According to DFT-PBEsol, NiGaF6 [R-3] (spins ferromagnetic) has a lattice constant a of 4.863 Å, a lattice constant c of 13.09 Å, a density of 4.505 g/cm³ and a mean distance to the nearest neighbour of 1.877 Å.